GFN1-xTB (tight binding) gives In3Ga3AlBN8 in Cm (remark: doubtful: the cell and its end members may not have kept one structure) an energy of mixing from In3Ga3Al2N8 and In3Ga3B2N8 in the Cm structure of 13.56 meV/atom.